According to GGA-PBEsol, the (0001) surface of hcp Au (P63/mmc) (4.8 Å film) has an average nearest-neighbor distance of 2.865 angstrom, a slab thickness between the outermost nuclei of 2.508 angstrom and a minimum distance between any two atoms of 2.865 angstrom.

According to GGA-PBEsol, a (11-20)-oriented surface of barium silicide (BaSi2) (P6/mmm, No. 191) (film 8.2 angstroms in thickness) has an average nearest-neighbor distance of 2.717 angstrom, a slab thickness between the outermost nuclei of 6.688 angstrom and a minimum distance between any two atoms of 2.360 angstrom.

According to r2SCAN meta-GGA, a (010)-oriented surface of Al2GeSiO7 (Cm, No. 8) (film 11.8 angstroms in thickness) has an average nearest-neighbor distance of 1.706 angstrom, a slab thickness between the outermost nuclei of 10.81 angstrom and a minimum distance between any two atoms of 1.591 angstrom.

According to GGA-PBEsol, a (100)-oriented surface of ordered AlP0.6As0.4 (Imm2, No. 44) (film 5.9 angstroms in thickness) has an average nearest-neighbor distance of 2.363 angstrom, a slab thickness between the outermost nuclei of 4.485 angstrom and a minimum distance between any two atoms of 2.324 angstrom.

According to DFT-LDA, a (10-10)-oriented slab of ruthenium metal (Ru) (about 9 Å thick, with cobalt in place of the outermost ruthenium) has an average nearest-neighbor distance of 2.511 angstrom, a thickness excluding van der Waals radii of 7.167 angstrom and a minimum distance d_min from a substitution site to any atom in the rest of the slab of 2.445 angstrom.

According to GGA-PBEsol, a (010)-oriented surface of Hf3C2N (Immm, No. 71) (film 4.6 angstroms in thickness) has an average nearest-neighbor distance of 2.199 angstrom, a slab thickness between the outermost nuclei of 2.323 angstrom and a minimum distance between any two atoms of 2.181 angstrom.

At the GGA-PBE level, a (010)-oriented surface of CoFe (Cmmm, No. 65) (film 16.2 angstroms in thickness) shows an average nearest-neighbor distance of 2.431 angstrom, a slab thickness between the outermost nuclei of 14.24 angstrom and a minimum distance between any two atoms of 2.379 angstrom.

At the PBE+D3(BJ) level, a 2D sheet of TaFeSe4 (Cm, No. 8) (2 ML) (remark: doubtful) shows an average nearest-neighbor distance of 2.443 angstrom, a thickness excluding van der Waals radii of 9.648 angstrom and a mean spacing of neighbouring layers of 6.270 angstrom.

At the GGA-PBEsol level, a (110)-oriented surface of chromium(III) tantalate (CrTaO4) (I41md, No. 109) (film 4.7 angstroms in thickness) shows an average nearest-neighbor distance of 1.869 angstrom, a slab thickness between the outermost nuclei of 4.265 angstrom and a minimum distance between any two atoms of 1.857 angstrom.

At the GGA-PBE level, a (100)-oriented surface of PbSi2Ge3 (I-4m2, No. 119) (film 8.2 angstroms in thickness) shows an average nearest-neighbor distance of 2.541 angstrom, a slab thickness between the outermost nuclei of 6.618 angstrom and a minimum distance between any two atoms of 2.416 angstrom.

According to rev-vdW-DF2, a sheet of CuSnO2 (P4mm) (3 layers) has an average nearest-neighbor distance of 2.022 angstrom, a thickness excluding van der Waals radii of 10.45 angstrom and a mean spacing of neighbouring layers of 4.442 angstrom.

At the GGA-PBE level, the (010) surface of ZrTiSi2 (P21/m) (3.7 Å film) shows an average nearest-neighbor distance of 2.538 angstrom, a slab thickness between the outermost nuclei of 2.107 angstrom and a minimum distance between any two atoms of 2.398 angstrom.

At the r2SCAN meta-GGA level, a (110)-oriented surface of ordered PbS0.5Se0.5 (P4/mmm, No. 123) (film 12.0 angstroms in thickness) shows an average nearest-neighbor distance of 2.772 angstrom, a slab thickness between the outermost nuclei of 9.118 angstrom and a minimum distance between any two atoms of 2.697 angstrom.

According to rev-vdW-DF2, a 2D sheet of ordered GeS0.5Se0.5 (P21/m, No. 11) (3 ML) has an average nearest-neighbor distance of 2.482 angstrom, a thickness excluding van der Waals radii of 13.34 angstrom and a mean spacing of neighbouring layers of 5.367 angstrom.

According to GGA-PBEsol, a (100)-oriented surface of Al2B3N5 (C2, No. 5) (film 12.5 angstroms in thickness) has an average nearest-neighbor distance of 1.585 angstrom, a slab thickness between the outermost nuclei of 11.48 angstrom and a minimum distance between any two atoms of 1.443 angstrom.

At the rev-vdW-DF2 level, a 2D sheet of lead(II) selenide (PbSe) (Cmcm, No. 63) (4 ML) shows an average nearest-neighbor distance of 2.834 angstrom, a thickness excluding van der Waals radii of 20.90 angstrom and a mean spacing of neighbouring layers of 6.019 angstrom.

At the r2SCAN meta-GGA level, the (10-10) surface of wurtzite ZnS (P63mc) (6.6 Å film) shows an average nearest-neighbor distance of 2.250 angstrom, a slab thickness between the outermost nuclei of 4.739 angstrom and a minimum distance between any two atoms of 2.211 angstrom.

According to GGA-PBEsol, a (010)-oriented surface of baddeleyite (zirconium oxide) (film 10.4 angstroms in thickness) has an average nearest-neighbor distance of 2.035 angstrom, a slab thickness between the outermost nuclei of 9.434 angstrom and a minimum distance between any two atoms of 1.920 angstrom.

At the GGA-PBEsol level, the (010) surface of LiAgTa2Te6 (C2/m) (5.5 Å film) shows an average nearest-neighbor distance of 2.699 angstrom, a slab thickness between the outermost nuclei of 4.502 angstrom and a minimum distance between any two atoms of 2.547 angstrom.

According to GGA-PBE, a (001)-oriented surface of rocksalt hafnium mononitride (Fm-3m, No. 225) (film 11.3 angstroms in thickness) has an average nearest-neighbor distance of 2.231 angstrom, a slab thickness between the outermost nuclei of 9.255 angstrom and a minimum distance between any two atoms of 2.165 angstrom.

According to GGA-PBEsol, a (100)-oriented surface of TiLaSi2 (Pmn21, No. 31) (film 7.5 angstroms in thickness) has an average nearest-neighbor distance of 2.581 angstrom, a slab thickness between the outermost nuclei of 5.977 angstrom and a minimum distance between any two atoms of 2.385 angstrom.

At the GGA-PBEsol level, a (11-20)-oriented surface of Pt2Ti2GeSi (R3m, No. 160) (film 4.2 angstroms in thickness) shows an average nearest-neighbor distance of 2.432 angstrom, a slab thickness between the outermost nuclei of 2.325 angstrom and a minimum distance between any two atoms of 2.394 angstrom.

At the GGA-PBE level, a (110)-oriented surface of SnAu2La (Fm-3m, No. 225) (film 7.7 angstroms in thickness) shows an average nearest-neighbor distance of 3.086 angstrom, a slab thickness between the outermost nuclei of 5.221 angstrom and a minimum distance between any two atoms of 3.068 angstrom.

At the GGA-PBEsol level, a (110)-oriented surface of Ta2HfC3 (I4/mmm, No. 139) (film 4.5 angstroms in thickness) shows an average nearest-neighbor distance of 2.174 angstrom, a slab thickness between the outermost nuclei of 2.321 angstrom and a minimum distance between any two atoms of 2.140 angstrom.